1. PbTe2 in Pnnm, no. 58: r2SCAN+rVV10 principal EFG component Vzz at the Pb site 4.80 ×10²¹ V/m², EFG asymmetry parameter η at the Pb site 0.39, principal EFG component Vzz at the Te site 67.3 ×10²¹ V/m², EFG asymmetry parameter η at the Te site 0.22